First-principles data

crystal	system	method	smallest bonded Hf–O distance [Å]	largest bond length d(Hf–O) [Å]	smallest bonded Hf–Cl distance [Å]	largest bond length d(Hf–Cl) [Å]
chlorinated monoclinic HfO2(-111), with 2.3 terminal Cl and 6.9 bridging Cl per nm²	surface Hf atom (bonded to 5 O and 2 Cl; 2.3 Å below the surface's top heavy atom; one of 3 alike)	r2SCAN+rVV10	1.98	2.31	2.42	2.73